First-principles data

GeSe, sheet, on the lattice of GeS
functional: DFT (r2SCAN)
electron affinity: 3.54 eV

TiOF2 in P4/mmm, at 1.5 GPa
functional: DFT (LDA)
hole mass (harmonic mean over directions): 0.555 m_e

Fe13Sn3 in Pm-3m, on the lattice of Fe13Ge3
functional: DFT-PBE
net magnetic moment: 1.49 μB per atom

Sc2GaN3 in #164
functional: DFT-PBE
shear modulus (Hill average): 104.1 GPa
Young's modulus (Hill average): 266.4 GPa
elastic constant C11: 396.8 GPa
elastic constant C12: 125.3 GPa
elastic constant C13: 90.87 GPa

MoW2SnS8 in #156
functional: r2SCAN+D3(BJ)
formation energy: -0.73 eV per atom

pyrochlore Sc2Ge2O7
functional: rigid-ion Morse (force field)
volume: 10.4 Å³ per atom

SnCdSeTe in P4/nmm
functional: rev-vdW-DF2
density: 6.568 g/cm³
mean distance to the nearest neighbour: 2.967 Å
lattice constant a: 4.266 Å
lattice constant c: 12.16 Å
mean distance from the Cd site to its 3 nearest neighbours: 2.985 Å

InLaSb in #109
functional: DFT-PBE
density of states within about 0.2 eV of the Fermi level: 0.438 states/eV per atom